First-principles data

Task: estimate the GGA-PBE result for the neutral point defect V_C (site 3 of 5) in ordered Ge0.2Si0.8C (Cm) (30-atom cell).
Answer: mean radial displacement of the defect's first coordination shell (positive outward) -0.020 Å and largest host-atom relaxation distance 0.098 Å

Task: estimate the GGA-PBE result for HfMoN2(11-20) surface (P-6m2) (8.9 Å film).
Answer: work function 3.9 eV